According to r²SCAN ΔSCF on r²SCAN+rVV10 geometries, a C atom (bonded to 3 H and N; C-N 1.45 Å; one of 7 alike) of intact adsorbed Hf(NMe2)4 on HfO<sub>2</sub>(-111) (monoclinic, clean surface) (surface coverage 0.76 nm⁻²) (remark: not checked against measurements) has a C 1s binding energy shift relative to C bonded to 3 H and one N in gas-phase TDMAH of -0.39 eV, an initial-state C 1s CLS vs C bonded to 3 H and N in Hf(NMe2)4(g) of 0.54 eV and a screening contribution ΔE<sub>scr</sub> to the C 1s XPS shift from C with 3 H and one N as nearest neighbours in Hf(NMe2)4 vapour of -0.93 eV.

According to PBE0-D3(BJ)//ωB97X-D3(BJ), the gas-phase dissociative electron attachment e⁻ + TiCp2Me → TiCpMe⁻ + Cp (remark: not checked against measurements; a ground state's spin is unsure) has a thermochemical threshold at 0 K of 3.55 eV.

At the ωB97M-V//ωB97X-D3(BJ) level, the gas-phase dissociative electron attachment e⁻ + TiCl(NMe2)2 → TiCl(NMe2)⁻ + NMe2 (remark: not checked against measurements; a ground state's spin is unsure) shows a thermochemical threshold at 0 K of 2.67 eV.

At the GGA-PBEsol level, manganese atom replacing aluminum at the Σ3 [1-10](112) symmetric tilt grain boundary in RuAl of CsCl type (area per solute atom of 0.87 nm²) (remark: not checked against measurements) shows a minimum segregation energy over all sites, relative to a substitutional site in bulk RuAl (negative if bound) of -0.24 eV.

At the r²SCAN level, an added calcium atom in amorphous SiO<sub>2</sub> of normal density made by bond switching (defect charge +2, ensemble average over cells) (remark: the glass is a bond-switching model) shows a Bader net charge q<sub>B</sub> of Ca at the initial site of the migration path of 1.71 e, a net magnetic moment (spin) before the hop of 0 Bohr magnetons, a nearest-neighbour distance of Ca in the initial state of migration of 2.37 angstrom and a distortion energy of the amorphous matrix in the initial state of migration of 1.41 eV.

At the one-shot HSE06 on r²SCAN+rVV10 orbitals and geometries level, a free-standing (100) film of 3 cation layers cut from brookite (Pbca) TiO2 (indexed on a 9.2 × 5.4 × 5.1 Å cell, bare) (remark: not checked against measurements; the k-mesh can miss a band edge) shows a depth of the valence band maximum below the higher of the two surface vacuum levels of 9.07 eV and a depth of the valence band maximum below the lower of the two surface vacuum levels of 8.89 eV.

At the HSE level, near-interfacial Si-site C in the SiO<sub>2</sub>/4H-SiC(1-100) system (1.1 Å into the 4H-SiC from interface 1, at a site bonded to 3 C + 1 O) (remark: one site in one model; one charge is only metastable; this method missed its lab check) shows a vertical charge transition level (charge -2 to -1) above the valence-band maximum of 4H-SiC of 2.44 eV, a reorganisation energy released in charge state -1 after vertical charge transition from -2 of 0.90 eV and a mass-weighted displacement ΔQ between charge states -1 and -2 of 1.4 amu^½ Å.

According to transition-state theory on optB88-vdW//r²SCAN+rVV10, MoCl5 adsorbed on a full inhibitor layer of hexanethiol (bound by HexSH → C6H13S* + ½ H2; 6.1 per nm²), less one molecule per cell, on bare W(110) slab (1.48 nm² periodic slab, gas held at 10 Pa) (remark: not checked against measurements; each molecule is taken to wait as the bound ion; it binds more strongly between the inhibitors; the adsorbed precursor is ionized, so this holds only at about one per cell; the reference layer relaxed to a lower form; with estimated vibrations) has a log10(θ) at adsorption-desorption equilibrium for the intact molecule, 400 °C, reactions ignored of -0.5.

According to rev-vdW-DF2//r²SCAN+rVV10, the etch step *PtF5 + *F → PtF6(g) (the Pt is an adatom, and takes F from the terrace) on Pt(111) with 8.4 F per nm² on its terrace (1.07 nm² cell) (remark: not checked against measurements; the open-shell product is less sure) has a negative of the adsorption energy of the gaseous product in its most stable adsorbed form found of 2.51 eV.

According to r²SCAN, an O atom (bonded to 1 In, 1 Ga and 1 Zn; 2.87 Å from the defect) at interstitial H (charge -1; as H on metal; nearest metals In at 1.7 Å, Ga at 2.5 Å, Ga at 2.6 Å, Zn at 3.2 Å and Ga at 3.3 Å) in In-Ga-Zn oxide (amorphous, 2:2:1 metal atomic ratio) (remark: such values missed their lab check; a learned potential made the glass; usually not the lowest form at this charge; includes a lasting rearrangement of the glass; the sign means little, as η is near 1) has a NQCC C_Q for ¹⁷O of 3.26 MHz and an asymmetry η<sub>Q</sub> of the quadrupole coupling tensor of 0.92.

According to scalar-relativistic MP2, a free pair of neutral rhodium and hafnium atoms (ΔE = E<sub>pair</sub> − ΣE_atom, lowest electronic state identified) (remark: not checked against measurements; lacks spin-orbit coupling, which matters here) has an energy relative to the separated atoms at R = 1.1 Å of 123.8 eV and an energy relative to the separated atoms at R = 1.3 Å of 40.29 eV.

According to ωB97M-V//ωB97X-D3(BJ), the gas-phase silylation SiF4 + SiH4 → SiH3SiF3 + HF (remark: not checked against measurements) has an enthalpy of reaction at 298 K of 157.7 kJ mol⁻¹, a reaction Gibbs free energy (T = 100 °C, p = 1 bar) of 149.0 kJ mol⁻¹, a reaction Gibbs free energy (T = 200 °C, p = 1 bar) of 146.7 kJ mol⁻¹, a reaction Gibbs free energy (T = 300 °C, p = 1 bar) of 144.1 kJ mol⁻¹ and a reaction Gibbs free energy (T = 400 °C, p = 1 bar) of 141.5 kJ mol⁻¹.